## polar o-phase (Pca21) Hf0.5Zr0.5O2 (111) film with 5 layers of metal ions and vacuum on both sides, polar axis c, Hf and Zr in alternate planes, 1×2 cell, with 1 × (O²⁻ added on the positive face and O²⁻ taken off on the negative face) per 91 Å² cell
r2SCAN+rVV10 results
remark: not checked against measurements
surface stress f along the 7.14 Å cell axis (f > 0 for tension): 4.13 N/m
in-plane surface stress normal to the 7.14 Å lattice vector (positive = tensile): 3.75 N/m
shear surface stress abs(f12) (axis 1 along the 7.14 Å lattice vector): 0.72 N/m